DFT results

1. SnGe$_2$SeTe$_2$ in P3m1, trigonal, neutral Ge antisite on the Se site, 24-atom host supercell, chemical potentials taken from the elemental phases: GGA-PBEsol (remark: doubtful) formation enthalpy 1.35 eV
2. Pb$_2$SnTiO$_6$ in P4mm, tetragonal, neutral Pb antisite on the Sn site, 40-atom host supercell, chemical potentials taken from the elemental phases: GGA-PBEsol formation enthalpy 2.87 eV
3. Li$_2$PdIn in F-43m, cubic, neutral Li antisite on the Pd site, 32-atom host supercell, chemical potentials taken from the elemental phases: GGA-PBEsol (remark: doubtful: it includes the strain energy of another functional's geometry) formation enthalpy 0.89 eV
4. double perovskite Cs2AgInBr6 in Fm-3m, neutral In vacancy, 40-atom cell, from the pure elements: PET-OMat-S (machine-learned potential) formation enthalpy 3.60 eV
5. ordered WSe$_{0.25}$Te$_{1.75}$ in P3m1, trigonal, neutral Se antisite on the Te site (site 6 of 7), 36-atom host supercell, chemical potentials taken from the elemental phases: rev-vdW-DF2 (remark: doubtful: it includes the strain energy of another functional's geometry) formation enthalpy -0.58 eV
6. Na2LiN3O6 in Cm, neutral O vacancy (site 1 of 2), 24-atom cell, from the pure elements: MACE-MPA-0 (machine-learned potential) formation enthalpy 2.85 eV
7. InGa$_2$Al$_3$N$_6$ in P3m1, trigonal, neutral Al-site vacancy (site 3 of 3), 36-atom host supercell, chemical potentials taken from the elemental phases: GGA-PBEsol formation enthalpy 9.03 eV
8. tungsten trioxide in Pm-3m, cubic, neutral O-site vacancy, 32-atom supercell, W-rich conditions: GGA-PBEsol (remark: doubtful) formation enthalpy 0.61 eV
9. NiAs-type SnCu, neutral Sn-site vacancy, 32-atom supercell, Cu-rich conditions: PET-OMat-S (machine-learned potential) formation enthalpy 1.24 eV
10. CdSnSb$_2$ in R3m, rhombohedral, neutral Sb-site vacancy (next to 1 Cd and 3 Sn), 28-atom host supercell, chemical potentials taken from the elemental phases: GGA-PBEsol formation enthalpy 1.31 eV
11. Mo4GaSe8 in F-43m, neutral Se vacancy (3-fold site), 26-atom cell, from the pure elements: GGA-PBEsol formation enthalpy 3.60 eV
12. Nb3MoCN2 in I4mm, neutral niobium vacancy defect (5-fold site), 35-atom simulation cell, with respect to the elemental phases: PET-MAD-S 1.6 (machine-learned potential) formation enthalpy 2.24 eV
13. ordered MoS$_{0.5}$SeTe$_{0.5}$ in P3m1, trigonal, neutral Te antisite on the Se site (site 1 of 2), 24-atom host supercell, chemical potentials taken from the elemental phases: LDA (remark: doubtful: it includes the strain energy of another functional's geometry) formation enthalpy 0.67 eV
14. CsCl in Cmmm, neutral Cl vacancy, under -3% of biaxial strain in the (110) plane, 32-atom cell, Cl-rich: SevenNet-l3i5 (machine-learned potential) (remark: doubtful: it relaxed to a cell whose proportions differ from the given one's by over 8%) formation enthalpy 1.99 eV
15. ScAg2Al in Fm-3m, neutral Ag vacancy, 32-atom cell, from the pure elements: GGA-PBEsol formation enthalpy 1.00 eV
16. Ag$_3$In in P-3m1, trigonal, neutral Ag-site vacancy (next to 9 Ag and 3 In), 36-atom supercell, Ag-rich conditions: GGA-PBEsol formation enthalpy 0.84 eV
17. Mg3Zn5O8 in Amm2, neutral Zn vacancy (site 1 of 3), 32-atom cell, from the pure elements: GGA-PBE (remark: doubtful: it includes the strain energy of another functional's geometry) formation enthalpy 5.92 eV
18. GaAl2P3 in P3m1, neutral Al vacancy (site 1 of 2), 24-atom cell, from the pure elements: PBE+D3(BJ) (remark: doubtful: it includes the strain energy of another functional's geometry) formation enthalpy 4.98 eV
19. ordered Sn$_{0.1}$Si$_{0.4}$Ge$_{0.5}$ in Cm, monoclinic, neutral Si-site vacancy (site 1 of 2), 30-atom host supercell, chemical potentials taken from the elemental phases: GGA-PBE (remark: doubtful: it includes the strain energy of another functional's geometry) formation enthalpy 1.21 eV
20. ordered WSe$_{1.5}$Te$_{0.5}$ in P-3m1, trigonal, neutral Te-site vacancy, 36-atom host supercell, chemical potentials taken from the elemental phases: PET-OMAD-S (machine-learned potential) (remark: doubtful: it includes the strain energy of another functional's geometry) formation enthalpy 2.58 eV
21. ordered W$_{0.75}$Mo$_{0.25}$S$_2$ in P-6m2, hexagonal, neutral Mo antisite on the W site (site 2 of 2), 36-atom host supercell, chemical potentials taken from the elemental phases: rVV10 formation enthalpy -0.23 eV
22. ordered Sn$_{0.1}$Ge$_{0.9}$ in Cm, monoclinic, neutral Ge-site vacancy (site 2 of 9), 30-atom supercell, Sn-rich conditions: r²SCAN formation enthalpy 1.90 eV
23. Tl3AsSe3 in R3m, neutral As-on-Se antisite, 28-atom cell, from the pure elements: GGA-PBE formation enthalpy 1.59 eV
24. FeOCl-type titanium nitride bromide, neutral Br-site vacancy, 24-atom host supercell, chemical potentials taken from the elemental phases: vdW-DF-cx (remark: doubtful: it includes the strain energy of another functional's geometry) formation enthalpy 2.75 eV
25. Au3Mg2 in P-3m1, neutral Mg vacancy, 30-atom cell, Mg-rich: r²SCAN formation enthalpy 1.90 eV
26. ordered Sn$_{0.25}$Si$_{0.25}$Ge$_{0.5}$ in Pm, monoclinic, neutral Li interstitial defect, 24-atom host supercell, chemical potentials taken from the elemental phases: WC (remark: doubtful: it includes the strain energy of another functional's geometry) formation enthalpy -0.09 eV
27. TiHf$_2$NbO$_8$ in C2/m, monoclinic, neutral O-site vacancy (next to 1 Hf, 1 Nb and 1 Ti), 36-atom host supercell, chemical potentials taken from the elemental phases: r²SCAN (remark: doubtful: it includes the strain energy of another functional's geometry) formation enthalpy 5.99 eV
28. Ca2NBr in R-3m, neutral Br interstitial, under +2.25% of biaxial strain in the (0001) plane (on the ordered crystal's own axes), 28-atom cell, from the pure elements: SevenNet-0 (machine-learned potential) formation enthalpy 1.91 eV
29. Ga$_7$Te$_{10}$ in R32, rhombohedral, neutral Te-site vacancy (site 1 of 5), 34-atom supercell, Te-rich conditions: PBE+D4 (remark: doubtful: it includes the strain energy of another functional's geometry) formation enthalpy 2.01 eV
30. AlInO3 in R3c, neutral O interstitial, 40-atom cell, from the pure elements: PBE+D3(BJ) (remark: doubtful: it includes the strain energy of another functional's geometry) formation enthalpy 2.36 eV
31. ordered InSe$_{0.75}$S$_{0.25}$ in P3m1, trigonal, neutral Se antisite on the S site, 32-atom host supercell, chemical potentials taken from the elemental phases: r2SCAN+D3(BJ) formation enthalpy 0.13 eV
32. Nb3Rh in Pm-3n, neutral Nb vacancy, 32-atom cell, Rh-rich: PET-OMat-S (machine-learned potential) formation enthalpy 2.49 eV